Mg3BeSeTe3 [Pmm2] by r2SCAN-L -> E_form -0.9 eV atom⁻¹
O3RuY [Pnma] by PBEsol -> E_form -2.3 eV atom⁻¹
BaSr2S3 [Immm] by PBEsol -> E_form -2.0 eV atom⁻¹
IrRu2V3 [C2/m] by rVV10 (remark: doubtful: it includes the strain energy of another functional's geometry) -> E_form -0.3 eV atom⁻¹
GaHgSSe [R3m] by HSE06+D3(BJ) -> E_form -0.2 eV atom⁻¹
La2O2Te [P-3m1] by MACE-MPA-0 (machine-learned potential) -> E_form -3.1 eV atom⁻¹
AsGeHf [P4/nmm] by MS0 -> E_form -0.7 eV atom⁻¹
ordered In0.25Al0.75P0.75Sb0.25 [P3m1] by HSE06 -> E_form -0.5 eV atom⁻¹